Simulation summary

r²SCAN on r²SCAN+rVV10 geometries run on amorphous phase of Hf2Si2O5N2, reaction Si-O + HBr → Si-Br + H-O of one molecule with one Si-O bond, mean over 3 typical bonds (remark: the same calculation in r2SCAN+rVV10 missed its lab check on reaction energies; a learned potential made the glass; the search is unsure in glasses with a metal; many such bonds gave no path; at some sites the attacked bond doesn't fully break) finished: reaction energy ΔE referenced to the isolated molecule and the bare glass, negative if favorable = 1.40 eV